First-principles data

At the HSE06 level, MoSCl in F-43m shows a calculated E_g (direct) of 1.83 eV and a calculated fundamental gap including spin–orbit effects of 1.78 eV.

At the r2SCAN shifted to the HSE06 gap level, Cs3Pr(PO4)2 in P-3m1 shows a static refractive index n(0) of 1.67, a high-frequency dielectric constant ε_∞ of 2.79, an index of refraction n for 589 nm light of 1.69, a birefringence Δn at long wavelengths of 0.019, an optical birefringence at 589 nm of 0.021 and an Abbe coefficient of 59.

According to r²SCAN, CaSn3Se4 in Pm has an E_g (r2SCAN, no SOC) of 0.49 eV.

At the r²SCAN level, Bi2GeO5 in Pnma shows a bulk modulus −V(∂P/∂V) of 42.7 GPa.

At the HSE06 level, Fr4H3F in Pm-3m shows a calculated E_g (direct) of 2.67 eV, a calculated fundamental gap including spin–orbit effects of 2.63 eV and a calculated SOC-corrected minimum direct gap of 2.63 eV.

According to r2SCAN+rVV10, WSeS (tungsten sulfoselenide) in P-3m1 has a n(W 5d) per atom summed over filled states of 4.9, an occupied W 5d band centre relative to the VBM of -3.57 eV, a n(Se 4p) per atom summed over filled states of 4.2, an occupied Se 4p band centre relative to the VBM of -3.64 eV, a n(S 3p) per atom summed over filled states of 4.3 and an occupied S 3p band centre relative to the VBM of -4.36 eV.

According to r2SCAN+rVV10, Sc2SnSe4 in C2/m has a CBM effective mass of 0.42 mₑ.

At the r²SCAN level, Ac2HfN2Se2 in I4/mmm shows a calculated band gap E_g of 1.49 eV.